DFT results

1. In2Ga2Sb3As [C2]: r²SCAN highest zone-centre vibration of the computed cell 234.9 cm⁻¹, energy of mixing from InGaAs2 and InGaSb2 in the I-42d structure 13.19 meV/atom
2. Al2MgTe4 [I-4, No. 82]: r²SCAN (remark: doubtful) mean electron effective mass 0.60 electron masses
3. Hf3Te [Pm-3m]: MACE-MPA-0 (machine-learned potential) formation energy -0.14 eV per atom
4. N4RuTiW2 [P-3m1, No. 164]: r²SCAN volume 10.0 Å³ per atom
5. MgZr3 [Pmmn, No. 59]: HSE computed band gap 0.00 eV
6. Ga3Al2BAs6 [P3m1], -0.8% biaxial strain in the (0001) plane: LDA energy relative to the unstrained cell 1.489 meV/atom, mean in-plane stress, positive in tension -1.430 GPa
7. Pb5S2Se3 [I4/mmm, No. 139], (001) biaxial strain, ε = -1.5%: PET-OMAD-S (machine-learned potential) volume 26.6 Å³ per atom
8. NiSiSr [P4/nmm, No. 129]: CHGNet 0.3.0 (machine-learned potential) (remark: doubtful: it relaxed to a cell whose proportions differ from the given one's by over 8%; without LO-TO splitting) highest zone-center phonon frequency 268 cm⁻¹